Q: What does PBEsol give for orthorhombic BaO3Ti (+3% (001) biaxial strain, out-of-plane dimension fixed)?
A: The energy difference ΔE with respect to the unstrained lattice is 23.50 meV/atom and the average of the two in-plane principal stresses (tension taken as positive) is 9.475 GPa.

Q: What does rigid-ion Morse (force field) give for BaO6SrZr2 in Pmm2, No. 25 (-1.5% strain along [010], no Poisson relaxation) (remark: doubtful)?
A: The energy difference ΔE with respect to the unstrained lattice is 4.235 meV/atom and the axial stress under uniaxial loading (tensile positive) is -6.412 GPa.